Q: What does GGA-PBE give for TaW (space group P4/nmm)?
A: The resistivity times mean free path, ρλ (in the basal plane) is 6.970 10⁻¹⁶ Ω m² and the resistivity times mean free path, ρλ (along c) is 7.774 10⁻¹⁶ Ω m².

Q: What does GGA-PBEsol give for AlAg (space group R-3m) (in the AlCu lattice)?
A: The resistivity times mean free path, ρλ (in the basal plane) is 7.718 10⁻¹⁶ Ω m² and the resistivity times mean free path, ρλ (along c) is 11.57 10⁻¹⁶ Ω m².

Q: What does GGA-PBEsol give for Nb2RuCu (space group P4mm)?
A: The resistivity times mean free path, ρλ (in the basal plane) is 11.50 10⁻¹⁶ Ω m² and the resistivity times mean free path, ρλ (along c) is 14.62 10⁻¹⁶ Ω m².

Task: estimate the vdW-DF-C09 result for hexagonal close-packed Tc.
Answer: resistivity times mean free path, ρλ (in the basal plane) 5.485 10⁻¹⁶ Ω m² and resistivity times mean free path, ρλ (along c) 3.825 10⁻¹⁶ Ω m²

Q: What does GGA-PBEsol give for IrCu3 (space group I4/mmm) (in the NiCu3 lattice)?
A: The resistivity times mean free path, ρλ (in the basal plane) is 10.51 10⁻¹⁶ Ω m² and the resistivity times mean free path, ρλ (along c) is 20.69 10⁻¹⁶ Ω m².

Q: What does GGA-PBE give for VC2 (space group P6/mmm) (in the VB2 lattice)?
A: The resistivity times mean free path, ρλ (in the basal plane) is 3.703 10⁻¹⁶ Ω m² and the resistivity times mean free path, ρλ (along c) is 3.990 10⁻¹⁶ Ω m².

Q: What does GGA-PBE give for ZrN (space group P63/mmc)?
A: The resistivity times mean free path, ρλ (in the basal plane) is 28.25 10⁻¹⁶ Ω m² and the resistivity times mean free path, ρλ (along c) is 6.124 10⁻¹⁶ Ω m².

Task: estimate the LDA result for AlCu (space group P4/mmm).
Answer: resistivity times mean free path, ρλ (in the basal plane) 9.910 10⁻¹⁶ Ω m² and resistivity times mean free path, ρλ (along c) 6.959 10⁻¹⁶ Ω m²

Q: What does LDA give for PtTe2 (space group P-3m1)?
A: The resistivity times mean free path, ρλ (in the basal plane) is 14.04 10⁻¹⁶ Ω m² and the resistivity times mean free path, ρλ (along c) is 16.91 10⁻¹⁶ Ω m².

Q: What does GGA-PBE give for 2H-Ag?
A: The resistivity times mean free path, ρλ (in the basal plane) is 8.419 10⁻¹⁶ Ω m² and the resistivity times mean free path, ρλ (along c) is 9.060 10⁻¹⁶ Ω m².

Task: estimate the GGA-PBE result for D022 VNi3 (space group I4/mmm) (under 16 GPa pressure).
Answer: resistivity times mean free path, ρλ (in the basal plane) 11.35 10⁻¹⁶ Ω m² and resistivity times mean free path, ρλ (along c) 11.60 10⁻¹⁶ Ω m²

Task: estimate the PBE+D3(BJ) result for ZrTe2 (space group P-3m1).
Answer: resistivity times mean free path, ρλ (in the basal plane) 21.99 10⁻¹⁶ Ω m² and resistivity times mean free path, ρλ (along c) 63.07 10⁻¹⁶ Ω m²